DFT results

At the DFT-r2SCAN level, B1 RaSe shows an incompressibility of 36 GPa. At the DFT-r2SCAN level, AlMgLi5Si [R3m, rhombohedral] shows a heat of formation of -0.17 eV per atom. At the DFT-r2SCAN level, RhSm3O7 [Cmcm, orthorhombic] shows a density of 7.57 g/cm3 and an energy relative to the most stable decomposition products of 35 meV/atom. At the isotropic Eliashberg theory in r2SCAN level, ZrSc4P5 [P63/mmc, hexagonal] (spin-orbit: if heavy) shows a superconducting critical temperature T_c from the isotropic Eliashberg equations of 8.0 K. According to DFT-r2SCAN, AlCl3 [I4132] has a heat of formation of -1.76 eV per atom. When AlCl3 (C2/m) is measured, the formation enthalpy is -166.2 kcal/mol, or -1.802 eV/atom (298 K). According to DFT-r2SCAN, Sr8Zr2Ta19Fe14Co7Sn5Sb16S8 [Imm2] has a heat of formation of -0.67 eV per atom. According to DFT-r2SCAN, ternary skutterudite Ge3Ir2Se3 [R-3] has a density of 8.73 g/cm3, an energy relative to the most stable decomposition products of -84 meV/atom and a cohesive energy of the solid of 4.71 eV per atom. In experiments on IrGe1.5Se1.5 (alloy, skutterudite-type), the density is 8.89 g/cm³ (298 K, X-ray diffraction). At the r2SCAN+rVV10 level, Na5RhTi2Se8 [C2/m] shows a density of 4.64 g/cm3, an energy relative to the most stable decomposition products of 74 meV/atom and a cohesive energy of the solid of 3.83 eV per atom. At the r2SCAN+rVV10 level, the TaPo2Te3(010) surface [Cmcm, orthorhombic] shows an E_vac − E_F of 4.27 eV. According to DFT-r2SCAN, ZrY2N3 [P-3m1, trigonal] has a minimum plasma energy over polarizations of 3.57 eV, a plasma frequency anisotropy ω_p,mid/ω_p,max along the principal axes of 1, a solar absorptance of a flat surface of 46 %, a visible light transmittance of a film 200 nm thick of 25 %, a localised surface plasmon Q factor (−ε_1/ε_2) for 555 nm light of 0.00 and a R(555 nm) of 4 %. According to r2SCANh, Li2AgAuS2 [C2/m] has a heat of formation of -0.79 eV per atom. According to a learned potential, Reuss's bound at 300 K, on a structure that the potential relaxed and DFT didn't, Ir2Si3Te3 [R-3, rhombohedral] has a Reuss-averaged bulk modulus B_R at 300 K (ML potential) of 122.0 GPa.